First-principles data

[HISS] Ca3CuN2S (space group P4/mmm): N(E) within ~0.4 eV of E_F = 0.188 states/eV per atom, spin polarization near the Fermi level = -100 %, maximum local spin moment = 0.396 μB
[rev-vdW-DF2] CoGaSn (space group F-43m, no. 216), aluminum at the gallium position, substitution level 1/8 (remark: doubtful: it includes the strain energy of another functional's geometry): energy of substitution = -0.31 eV
[vdW-DF3-opt1] Ti5Mo2C7 (space group R-3m): N(E) within ~0.4 eV of E_F = 0.294 states/eV per atom
[PBEsol+D3(BJ)] SrCaCu2As2 (space group P-3m1, no. 164), tellurium at the arsenic position, substitution level 1/8 (remark: doubtful: it includes the strain energy of another functional's geometry): energy of substitution = 0.73 eV